Calculations on Pt at the Ti position (Pt(Ti)) in tetragonal TiSrO₃ (charge +1, spin 1/2, about C1 symmetry, nucleus: Pt with 6 O at 1.93 to 1.99 Å, part of the defect and with the most spin) with DD-PBE0 on HSE06 geometries (remark: transition-metal guests' couplings missed their lab check; some of the distortion may be the host's own; the orbital term is left out, and may be large) yield a ¹⁹⁵Pt dipolar hyperfine constant A_dip (A∥ = A_iso + 2A_dip) of -208 MHz.
Calculations on the S–Pt complex (S(Si)–Pt(Si)) in Si (charge 0, spin 1, about C3v symmetry, nucleus: Pt with 3 Si at 2.32 to 2.33 Å and 1 S at 2.42 Å, part of the defect and with the most spin) with PBEsol on HSE06 geometries (remark: transition-metal guests' couplings missed their lab check; the ground state is unsure; a mean over unlike nuclei or directions; not a gapped ground state in this method; sensitive to the k-mesh; rough, as it's sensitive to the k-mesh; the orbital term is left out, and may be large) yield a ¹⁹⁵Pt dipolar hyperfine constant A_dip (A∥ = A_iso + 2A_dip) of -62.8 MHz.
With HSE, we obtain for Pt at the Al position (Pt(Al)) in corundum (Al₂O₃) (charge +2, spin 1/2, about C1 symmetry, nucleus: Pt with 6 O at 1.90 to 1.98 Å, part of the defect and with the most spin) (remark: transition-metal guests' couplings missed their lab check; the orbital term is left out, and may be large) a ¹⁹⁵Pt dipolar hyperfine constant A_dip (A∥ = A_iso + 2A_dip) of -170 MHz.
Calculations on Pt at the Si position (Pt(Si)) in 3C-SiC in #216 (3C polytype, charge -1, spin 3/2, about Td symmetry, nucleus: Pt with 4 C at 2.07 Å, part of the defect and with the most spin) with PBEsol on HSE06 geometries (remark: transition-metal guests' couplings missed their lab check; the orbital term is left out, and may be large) yield a ¹⁹⁵Pt dipolar hyperfine constant A_dip (A∥ = A_iso + 2A_dip) of 0.00 MHz.